Simulation summary

At the ωB97X-D3(BJ) level, gaseous tBuSH (name: tert-butanethiol) shows a least positive Hirshfeld charge on one CH3 group of 0.01 e, a most positive Hirshfeld charge on one CH3 group of 0.03 e, a Hirshfeld charge on the C atom that bears no H of -0.01 e and a Hirshfeld charge on the SH group of -0.03 e.

At the ωB97X-D3(BJ) level, gaseous HMe-amd (name: N,N'-dimethylacetamidine) shows a least positive Hirshfeld charge on one CH3 group of 0.04 e, a most positive Hirshfeld charge on one CH3 group of 0.08 e, a Hirshfeld charge on the N atom that bears no H of -0.26 e, a Hirshfeld charge on the C atom that bears no H of 0.10 e and a Hirshfeld charge on the NH group of -0.02 e.

At the ωB97X-D3(BJ) level, gaseous Hacnac⁺ (doublet, cation of: 4-methylamino-3-penten-2-one) shows a least positive Hirshfeld charge on one CH3 group of 0.15 e, a most positive Hirshfeld charge on one CH3 group of 0.26 e, a least positive Hirshfeld charge on one C atom that bears no H of 0.13 e, a most positive Hirshfeld charge on one C atom that bears no H of 0.17 e, a Hirshfeld charge on the NH group of 0.15 e and a Hirshfeld charge on the CH group of 0.15 e.

According to ωB97X-D3(BJ), gaseous NMe2Pr⁺ (doublet, cation of: N,N-dimethylpropylamine) has a least positive Hirshfeld charge on one CH3 group of 0.07 e, a most positive Hirshfeld charge on one CH3 group of 0.28 e, a least positive Hirshfeld charge on one CH2 group of 0.09 e, a most positive Hirshfeld charge on one CH2 group of 0.19 e, a Hirshfeld charge on the N atom of 0.10 e and a lowest Hirshfeld spin population on one CH3 group of 0.01.